Calculated properties

amorphous form of InGaZnO₄, Ga atom (bonded to 4 O; 3.31 Å from the defect) at interstitial H (charge +1; as a hydroxyl; nearest metals In at 2.6 Å, In at 2.6 Å, In at 2.8 Å, Ga at 3.3 Å and In at 3.3 Å)
functional: DFT-r2SCAN
remark: such values missed their lab check; a learned potential made the glass
⁷¹Ga C_Q: -11.9 MHz
EFG tensor asymmetry: 0.66

monoclinic ZrO₂ of space group P21/c doped with Ga (6.25% of cation sites) and Sc (6.25% of cation sites), compensated by vacancies on 3.12% of O sites, fully relaxed, single Zr₂₈Ga₂Sc₂O₆₂ SQS
functional: DFT-r2SCAN
mean static relative permittivity at constant strain: 20.0
lowest principal static dielectric constant at constant strain: 17.3
intermediate principal static κ at fixed strain: 20.8
largest principal static relative permittivity ε^S: 22.0

FSG dielectric (SiOF) with [F] = 7 at.% (Si₃₆F₈O₆₈), one HCl molecule, at the bottleneck of one cell, in a ring of 11 Si and 11 O atoms, centered 2.2 Å from the nearest atom of the unperturbed glass, shortest contact H–F 2.31 Å
functional: PBE0-D3(BJ) on r²SCAN+rVV10 geometries
remark: not checked against measurements; the glass is a bond-switching model
energy barrier for permeation from the gas phase to the highest saddle point on the most favourable path through the glass: 0.68 eV
diffusion activation energy ED (maximum along the most favourable pathway through the glass, measured from the most stable site): 1.06 eV

AuGa2 in Fm-3m, r2SCAN structure
functional: DFT-PBEsol
resistivity–mean free path product, constant-λ approximation: 10.3 ×10⁻¹⁶ Ω m²

Si(100)-(2×1), with one Cl on each dimer atom, etch step (*Ge)(*Si)(*SiCl)SiCl + HCl(g) → (*Si)(*SiCl)SiCl2 + *GeH (HCl breaking the Si-Ge back bond; Ge in place of one of the site's Si neighbours), 1.18 nm² cell
functional: RPBE//r²SCAN+rVV10
remark: not checked against measurements
energy of adsorption before reaction (negative = favourable): 0.07 eV
E(product) − E(separated reactants): 1.10 eV

reaction CuI* → Cu* + I* on Al-terminated θ-CuAl2(001) precovered with 10.9 Al per nm², periodic surface cell of 1.46 square nanometres
functional: rev-vdW-DF2
remark: this method missed its lab check on clean surfaces' barriers; the saddle has no imaginary mode on a rigid slab
activation energy of the reverse reaction from the separately adsorbed products: 0.50 eV
transition-state level on the energy profile, with the gas-phase reactant as zero: -3.43 eV
ETS(covered) − ETS(clean), both relative to the gas phase: -0.55 eV

diffusion of the Al vacancy along the coincidence interface of Al3Sc(111) with Ru(0001), 3:13 coincidence cell, rotation angle 16.1°, Ru strained by 2.7% and 2.7%
functional: DFT-r2SCAN
remark: this method missed its lab check; an idealized interface
migration barrier along [101̄]: 0.71 eV
migration barrier along [1̄21̄]: 0.71 eV
excess migration barrier over bulk for the easiest direction: -0.35 eV
migration barrier in the easiest direction minus the bulk's, plus the segregation energy: -0.38 eV

dissociation of adsorbed CHCHCHCHCCHC into adsorbed CCHCHCHCCHC and H on Ni(111)
functional: harmonic transition-state theory on rev-vdW-DF2
remark: this method missed its lab check on barriers
log₁₀ of the forward rate constant kf (s⁻¹) at 200 °C: 8.9
log₁₀ of the forward rate constant kf (s⁻¹) at 300 °C: 9.7
log₁₀ of the forward rate constant kf (s⁻¹) at 400 °C: 10.3
log10 kb (s⁻¹ per site, unit coverages) at 300 °C: 8.2

disilicon dinitride oxide in Cmc2₁, No. 36, Au(Si) center
functional: DFT-HSE06
remark: spin-orbit coupling matters here, and is left out; less sure for a partly filled d or f shell; the host's gap may be too narrow
E(0/+1) - E_VBM: 0.38 eV
E_CBM - E(0/+1): 6.22 eV
E(−1/0) - E_VBM: 1.77 eV
E_CBM - E(−1/0): 4.82 eV
E(−2/−1) - E_VBM: 3.23 eV
E_CBM - E(−2/−1): 3.36 eV

thermal ALD cycle TaF₅ → purge → SiH₃CH₃ → purge for TaSi₂ on the Si-terminated (101̄2) surface of TaSi₂, doses: 10 Pa for 2 s then 100 Pa for 10 s, with 5 s purges
functional: a mean-field microkinetic model on r²SCAN+rVV10//rev-vdW-DF2 (worse than guessing on published processes)
remark: this model missed its lab check; some by-products' volatility is assumed; saturation is unsure, as dense layers rebuild the surface; no growth of TaSi2, with solid TaC favoured; that may be false, as this functional puts deposition too far uphill
net Si growth per cycle at 100 °C: 0.00 atoms/nm²
net Ta growth per cycle at 100 °C: 0.00 atoms/nm²

protonolysis reaction PtCl₂(CO)₂(g) + CH₃OH(g) → Pt(CH₃O)Cl(CO)₂(g) + HCl(g)
functional: transition-state theory with Eckart tunneling on PW6B95-D3(BJ)//ωB97X-D3(BJ)
remark: the same calculation in ωB97M-V missed its lab check on rates; one step's saddle wasn't found in DFT
common logarithm of the high-pressure limiting rate coefficient in cm³ molecule⁻¹ s⁻¹ at 100 °C: -28.2
common logarithm of the high-pressure limiting rate coefficient in cm³ molecule⁻¹ s⁻¹ at 200 °C: -25.3
common logarithm of the high-pressure limiting rate coefficient in cm³ molecule⁻¹ s⁻¹ at 300 °C: -23.3
common logarithm of the high-pressure limiting rate coefficient in cm³ molecule⁻¹ s⁻¹ at 400 °C: -22.0

OH-terminated α-quartz SiO₂(0001) (geminal silanols, 9.7 OH/nm²), etch step (*O)SiF3 + HBr(g) → *OH + SiBrF3(g) (HBr breaking the last Si-O back bond; once the site has reacted with 1 HF), lateral cell size: 1.44 nm²
functional: r²SCAN+rVV10
remark: so low a frequency is only rough
lower limit for the imaginary reaction-coordinate frequency of the activated complex: 146 1/cm

gaseous Zn(OMe)2, name: dimethoxozinc
functional: ωB97M-V//ωB97X-D3(BJ)
cation relaxation energy (E_relaxed − E_neutral geometry): -0.34 eV

freestanding (110)-oriented tetragonal HfO₂ (P42/nmc) thin film with a thickness of 6 cation layers, indices based on a 3.6 × 3.6 × 5.2 Å unit cell, 1×2 supercell, no adsorbates, symmetry imposed
functional: r²SCAN+rVV10
remark: the same calculation in HSE06 missed its lab check; keeps its phase only while its symmetry is held; the k-mesh can miss a band edge
bulk-referenced ionization potential (average of the two surfaces): 8.57 eV

gas-phase dissociative electron attachment e⁻ + Ru(EtCp)Et(CO) → Ru(EtCp)Et⁻ + CO
functional: PBE0-D3(BJ)//ωB97X-D3(BJ)
remark: not checked against measurements
0 K thermochemical limit for the reaction: 1.97 eV

amorphous multicomponent oxide with In, Ga and Zn cations in a mole ratio of 2:1:1, In atom (bonded to 6 O; 2.76 Å from the defect) at interstitial H (charge +1; as a hydroxyl; nearest metals In at 2.4 Å, In at 2.5 Å, Ga at 2.6 Å, In at 2.8 Å and In at 3.0 Å)
functional: LAK on r²SCAN geometries
remark: such values missed their lab check, which had only other elements; a learned potential made the glass
¹¹⁵In C_Q: 200 MHz

gaseous AsH2(SH), name: (sulfanyl)arsine
functional: binary-encounter-Bethe (BEB) theory on Hartree-Fock orbitals with an ωB97M-V threshold
remark: not checked against measurements
σ_max (total electron-impact ionization): 9.11 Å²
energy of the electron-impact ionisation cross-section maximum: 58 eV

gaseous InCpMe2, name: (cyclopentadienyl)dimethylindium
functional: ωB97M-V//ωB97X-D3(BJ)
contribution of indium 5p atomic orbitals to the molecular orbital holding the excess electron in the rearranged anion: 45 %
contribution of indium 5s atomic orbitals to the molecular orbital holding the excess electron in the rearranged anion: 22 %
contribution of carbon 2p atomic orbitals to the molecular orbital holding the excess electron in the rearranged anion: 19 %
contribution of hydrogen 1s atomic orbitals to the molecular orbital holding the excess electron in the rearranged anion: 4 %
added-electron MO fraction not in occupied free-atom subshells, rearranged anion: 7 %
RMS radius of the excess-electron orbital in the rearranged anion: 2.4 Å

bond scission in adsorbed CCHCHCHCHC to give 2 CHCHC* on Ru(101̄5)
functional: harmonic transition-state theory on optB88-vdW//rev-vdW-DF2
remark: the same calculation in rev-vdW-DF2 missed its lab check on barriers
log₁₀ of the forward rate constant kf (s⁻¹) at 200 °C: 5.5
log₁₀ of the forward rate constant kf (s⁻¹) at 300 °C: 6.8
log₁₀ of the forward rate constant kf (s⁻¹) at 400 °C: 7.7
log10 kb (s⁻¹ per site, unit coverages) at 300 °C: 5.0

hexagonal La2O3 in P-3m1, interstitial C, in the lowest form on its migration path
functional: DFT-PBEsol
remark: a rival form or path lies close; not checked against measurements
minimum principal component of the elastic dipole tensor, charge state -2, Fermi level at the valence band maximum (positive for expansion): 12.5 eV
middle principal elastic dipole moment at charge -2, Fermi level at VBM (sign convention: positive expands the crystal): 17.4 eV
P1 in the -2 charge state for EF = Ev (elastic dipole principal values ordered P1 ≥ P2 ≥ P3, positive for dilatation of the crystal): 17.4 eV

clean Al(110) surface, recoil ejection of Al from the surface, 4.102 eV of kinetic energy imparted along the outward normal to the outermost Al, bound to the surface by 7 Al–Al bonds, 0.90 nm² supercell at 0 K, one MD run
functional: r²SCAN molecular dynamics
kinetic energy of Al along the surface normal at t = 9.73 fs: 3.74 eV
kinetic energy of Al along the surface normal at t = 20.57 fs: 3.11 eV
kinetic energy of Al along the surface normal at t = 30.44 fs: 2.63 eV
kinetic energy of Al along the surface normal at t = 43.45 fs: 2.11 eV
kinetic energy of Al along the surface normal at t = 58.16 fs: 1.58 eV
kinetic energy of Al along the surface normal at t = 72.36 fs: 1.17 eV

Ca-substituted m-phase HfO₂ (P21/c) with a Ca cation fraction of 6.25% and a compensating O-vacancy fraction of 3.12%, in-plane cell vectors of the polar phase's (001) plane scaled by +2% biaxial strain, own orientation of lowest energy, one special quasi-random Hf₃₀Ca₂O₆₂ cell
functional: r²SCAN+rVV10
effective coordination number of Ca: 5.8
average bond length of Ca: 2.260 Å
effective coordination number of Hf: 6.5
average bond length of Hf: 2.119 Å
effective coordination number of O: 3.4
average bond length of O: 2.126 Å

P42/nmc ZrO₂ containing 6.25 cation% Gd, 3.12 cation% Ti and compensating vacancies on 1.56% of O sites, fully relaxed, single Zr₂₉Gd₂TiO₆₃ SQS
functional: DFT-PBEsol
remark: not checked against measurements; 4f levels left out
calculated bandgap (counting any defect levels): 3.61 eV

the reaction CH2C(O)O* → CHC(O)O* + H* on Mo(110)
functional: harmonic transition-state theory on RPBE//rev-vdW-DF2
log₁₀ of the forward rate constant kf (s⁻¹) at 200 °C: 5.1
log₁₀ of the forward rate constant kf (s⁻¹) at 300 °C: 6.7
log₁₀ of the forward rate constant kf (s⁻¹) at 400 °C: 7.8
log10 kb (s⁻¹ per site, unit coverages) at 300 °C: 3.7